Computed values

Q: What does HISS give for the (110) surface of Cu5Al4 in I4/mmm (22.2 Å film) (remark: doubtful)?
A: The DOS within ~0.2 eV of EF is 0.228 states/eV per atom.

Task: estimate the PBEsol result for AuTa₈(110) surface in I4/mmm, tetragonal (thickness t = 6.8 Å).
Answer: DOS within ~0.2 eV of EF 1.195 states/eV per atom